Simulation summary

Calculations on rhombohedral CsRb4I5(11-20) (R-3m) (5.2 Å film) with HSE06 yield an average distance from each atom to its closest neighbor of 3.552 Å, a height difference between the highest and lowest nuclei in the film of 2.631 Å and a shortest interatomic distance d_min of 3.533 Å.
Calculations on rhombohedral WCo(10-10) (R-3m) (3.9 Å film) with r2SCAN yield an average distance from each atom to its closest neighbor of 2.472 Å, a height difference between the highest and lowest nuclei in the film of 2.708 Å and a shortest interatomic distance d_min of 2.340 Å.
With r2SCAN, we obtain for hexagonal HfN(10-10) (P63/mmc) (5.4 Å film) an average distance from each atom to its closest neighbor of 2.168 Å, a height difference between the highest and lowest nuclei in the film of 3.984 Å and a shortest interatomic distance d_min of 2.147 Å.
Calculations on the (10-10) surface of V3W3Ge2 (R32) (3.9 Å film) with r2SCAN yield an average distance from each atom to its closest neighbor of 2.459 Å, a height difference between the highest and lowest nuclei in the film of 2.554 Å and a shortest interatomic distance d_min of 2.367 Å.
Calculations on the (100) surface of Ti2VO4 (Fdd2) (9.5 Å film) with PBEsol yield an average distance from each atom to its closest neighbor of 1.945 Å, a height difference between the highest and lowest nuclei in the film of 8.531 Å and a shortest interatomic distance d_min of 1.853 Å.
Calculations on tetragonal YZn2Ga2(100) (P4/nmm) (4.1 Å film) with r2SCAN yield an average distance from each atom to its closest neighbor of 2.605 Å, a height difference between the highest and lowest nuclei in the film of 2.537 Å and a shortest interatomic distance d_min of 2.490 Å.
With HSE06, we obtain for trigonal InSiO3(11-20) (P-31m) (9.5 Å film) an average distance from each atom to its closest neighbor of 1.792 Å, a height difference between the highest and lowest nuclei in the film of 9.010 Å and a shortest interatomic distance d_min of 1.610 Å.
Calculations on the (010) surface of Sc2AgGa2 (C2/m) (8.5 Å film) with r2SCAN yield an average distance from each atom to its closest neighbor of 2.646 Å, a height difference between the highest and lowest nuclei in the film of 6.838 Å and a shortest interatomic distance d_min of 2.462 Å.
Calculations on orthorhombic NaLiTe(010) (Pnma) (6.8 Å film) with HSE06 yield an average distance from each atom to its closest neighbor of 2.831 Å, a height difference between the highest and lowest nuclei in the film of 4.756 Å and a shortest interatomic distance d_min of 2.694 Å.
With PBEsol, we obtain for tetragonal CaMnSb2(101) (P4/nmm) (11.9 Å film) (remark: not the ground state) an average distance from each atom to its closest neighbor of 2.774 Å, a height difference between the highest and lowest nuclei in the film of 10.48 Å and a shortest interatomic distance d_min of 2.489 Å.
Calculations on tetragonal CrIr(101) (P4/mmm) (8.6 Å film) with PBEsol (remark: doubtful: the cells may be in different spin or electronic states, so their differences needn't come from the stated change) yield an average distance from each atom to its closest neighbor of 2.455 Å, a height difference between the highest and lowest nuclei in the film of 6.346 Å and a shortest interatomic distance d_min of 2.414 Å.
With PBEsol, we obtain for orthorhombic PuCoC2(010) (Amm2) (11.2 Å film) (remark: doubtful) an average distance from each atom to its closest neighbor of 1.805 Å, a height difference between the highest and lowest nuclei in the film of 10.17 Å and a shortest interatomic distance d_min of 1.354 Å.